Crystal; Symmetry; System; Theory; Remark; Result
CeY2UO8; Pmmm; -; DFT (r2SCAN); -; E(VB) − E(VB−1) 0.31 eV
hexagonal Tb2Mn12P7; P-6; -; DFT (r2SCAN); -; DOS at EF 0.53 per eV per atom
MoFeNiPt; I-4m2; -; DFT (r2SCAN); -; V/N 13.2 A^3/atom
PbMn7O12; Im-3; -; r2SCAN+U; metallic, and in good metals electrons carry most of the heat; "Pugh's ductility index (B/G) 2.69; P-wave velocity VP 6.82 km s⁻¹; S-wave velocity VS 3.40 km s⁻¹; average elastic wave velocity vm 3.81 km s⁻¹; Debye temperature θD 521 K; theoretical minimum κL 1.6 W/(m·K)"
Y2Ni4ZnSn3; P-4m2; -; DFT (r2SCAN); -; "intensity reflection coefficient at 450 nm 39 %; intensity reflection coefficient at 550 nm 43 %; intensity reflection coefficient at 633 nm 57 %; intensity reflection coefficient at 650 nm 58 %"
tetragonal MnIr4; I4/m; -; r2SCAN+SOC; -; "local orbital moment on Mn for spin quantisation along the c axis 0.084 μ_B; orbital moment μL of Mn with magnetisation parallel to [110] 0.077 μ_B"
Sc3Ni4P4; Immm; -; DFT (r2SCAN); -; "⟨q_Bader⟩(Sc) 1.59 e; ⟨q_Bader⟩(Ni) -0.10 e; ⟨q_Bader⟩(P) -1.09 e"
tetragonal VFe5Si4; P4/mmm; -; DFT (r2SCAN); -; "⟨q_Bader⟩(V) 0.94 e; ⟨q_Bader⟩(Fe) -0.57 e; ⟨q_Bader⟩(Si) 0.48 e"
trigonal BaSrZn2Si2; P-3m1; -; DFT (r2SCAN); -; DOS at EF 0.21 per eV per atom
tetragonal ZrGa2Al; I-4m2; -; DFT (r2SCAN); -; "occupation n_4d per Zr atom 3.4; normalized first moment of the occupied Zr 4d projected density of states about EF -1.97 eV; occupation n_4s per Ga atom 1.1; normalized first moment of the occupied Ga 4s projected density of states about EF -6.08 eV; occupation n_4p per Ga atom 2.0; normalized first moment of the occupied Ga 4p projected density of states about EF -3.18 eV"
tetragonal Gd4Co3Ga16; P4/mmm; -; DFT (r2SCAN); -; "Drude plasma frequency 2.65 eV; root-mean-square Fermi velocity 5.35 ×10⁵ m/s; figure of merit ρ0λ 40.2 ×10⁻¹⁶ Ω m²; lowest free-carrier plasma energy 1.46 eV; maximum plasma energy ħω_p 3.07 eV; ρ0λ along the best axis 30.8 ×10⁻¹⁶ Ω m²"
Ni2AuSn2Sb2; R-3m; -; DFT (r2SCAN); -; "imaginary dielectric function ε2 (interband only) at 0.5 eV 71; imaginary dielectric function ε2 (interband only) at 0.75 eV 45; imaginary dielectric function ε2 (interband only) at 1 eV 31; imaginary dielectric function ε2 (interband only) at 1.25 eV 28; imaginary dielectric function ε2 (interband only) at 1.5 eV 29; imaginary dielectric function ε2 (interband only) at 2 eV 28"
monoclinic Ba2Ti3S8; C2/m; -; r2SCAN+rVV10 shifted to the HSE06 gap; -; "real part of the refractive index at 589 nm with the electric field 4° off the a axis 3.04; b-axis refractive index at 589 nm 3.53; index of refraction at 589 nm almost perpendicular to the ab-plane 3.95"
monoclinic Ag2PbMnF8; P2/m; -; r2SCAN+U; -; unsigned on-site spin magnetic moment (Mn, w/ SOC) 2.59 μ_B
monoclinic Rb2TlCrBr6; P2_1/c; -; r2SCAN+U+rVV10; -; "average Bader volume per Rb atom 29.2 Å³; average Bader volume per Tl atom 30.0 Å³; average Bader volume per Cr atom 10.3 Å³; average Bader volume per Br atom 38.7 Å³"
tetragonal ordered Rb0.25K0.75H; I4/mmm; -; DFT (r2SCAN); -; "average Bader volume per Rb atom 31.0 Å³; average Bader volume per K atom 24.6 Å³; average Bader volume per H atom 21.4 Å³"
orthorhombic RbF·H2O; Pnma; -; DFT (r2SCAN); -; "occupation n_2p per F atom 5.8; occupied F 2p band center relative to the valence band maximum -0.82 eV"
monoclinic Cu2HgGeSe2S2; C2; -; DFT (r2SCAN); -; "stiffness coefficient c11 103 GPa; stiffness coefficient c12 58.8 GPa; stiffness coefficient c13 44.9 GPa; stiffness coefficient c22 92.6 GPa; stiffness coefficient c23 59.1 GPa; stiffness coefficient c33 103 GPa"
orthorhombic MgTa5Ru6; Immm; Ru-99 Moessbauer spectrometry; DFT (r2SCAN); -; ⟨δ⟩ relative to Ru metal -0.09 mm/s
Tl2SrUSe4; P2/m; -; r2SCAN+rVV10; -; "mh* along b 0.78 m_e; effective mass of holes in the a direction 9.0 m_e"
tetragonal Pt2CoGa; I4/mmm; -; DFT (r2SCAN); -; "⟨q_Bader⟩(Pt) -0.69 e; ⟨q_Bader⟩(Co) 0.54 e; ⟨q_Bader⟩(Ga) 0.84 e"
rhombohedral CaWF6; R-3; -; r2SCAN+U; -; "W–F nearest-neighbor distance 1.98 Å; Ca–F nearest-neighbor distance 2.25 Å"
Cu2AuInS4; I-42m; -; DFT (r2SCAN); -; "L* 34; CIELAB a* -5; CIELAB b* -25; CIELAB chroma C* 26"
orthorhombic Y3Pd2In2; Cmmm; -; DFT (r2SCAN); -; "Drude plasma frequency 3.75 eV; root-mean-square Fermi velocity 5.09 ×10⁵ m/s; figure of merit ρ0λ 19.5 ×10⁻¹⁶ Ω m²; lowest free-carrier plasma energy 2.81 eV; maximum plasma energy ħω_p 4.43 eV; ρ0λ along the best axis 14.3 ×10⁻¹⁶ Ω m²"
orthorhombic Ag4BrClF2; Pmmn; -; DFT (r2SCAN); -; "n-type DOS effective mass 0.42 m_e; effective conduction band density of states (300 K) 6.9e+18 cm⁻³; spacing of the two lowest CBs 1.53 eV; valence-band hole effective mass 1.4 m_e; mdh* 6.1 m_e; effective density of states at the valence band edge at room temperature 3.8e+20 cm⁻³"
trigonal Rb3Mn2SnF9; P-3m1; -; r2SCAN+U; -; "average Bader volume per Rb atom 25.1 Å³; average Bader volume per Mn atom 9.8 Å³; average Bader volume per Sn atom 18.1 Å³; average Bader volume per F atom 15.5 Å³"
tetragonal Bi2Cu2ScO4Se2; I4/mmm; -; r2SCAN+rVV10; -; "Drude plasma frequency 1.88 eV; root-mean-square Fermi velocity 3.45 ×10⁵ m/s; figure of merit ρ0λ 49.0 ×10⁻¹⁶ Ω m²; lowest free-carrier plasma energy 0.47 eV; maximum plasma energy ħω_p 2.28 eV; ρ0λ along the best axis 33.4 ×10⁻¹⁶ Ω m²"
tetragonal TaV2Al; P4/mmm; -; DFT (r2SCAN); -; "rigidity modulus 94.2 GPa; Young's modulus of elasticity 233 GPa; Poisson's ratio (μ) 0.23; crystallographic density Dx 8.31 g/cm3; B 146 GPa; universal anisotropy 0.69"
BaCuF5; C2/m; -; DFT (r2SCAN); -; "Cu–F nearest-neighbor distance 1.86 Å; Ba–F nearest-neighbor distance 2.71 Å"
tetragonal Y3ScCu4; P4/mmm; -; DFT (r2SCAN); -; ρλ product along the least favorable axis 16.8 ×10⁻¹⁶ Ω m²
orthorhombic YPd5Si2; Immm; -; DFT (r2SCAN); -; "occupation n_4d per Y atom 1.9; normalized first moment of the occupied Y 4d projected density of states about EF -2.71 eV; occupation n_4d per Pd atom 9.3; normalized first moment of the occupied Pd 4d projected density of states about EF -3.68 eV; occupation n_3p per Si atom 2.8; normalized first moment of the occupied Si 3p projected density of states about EF -4.29 eV"
La5YAl6; Immm; -; DFT (r2SCAN); -; "occupation n_5d per La atom 2.3; normalized first moment of the occupied La 5d projected density of states about EF -1.91 eV; occupation n_4f per La atom 0.2; normalized first moment of the occupied La 4f projected density of states about EF -1.03 eV; occupation n_4d per Y atom 2.1; normalized first moment of the occupied Y 4d projected density of states about EF -1.95 eV"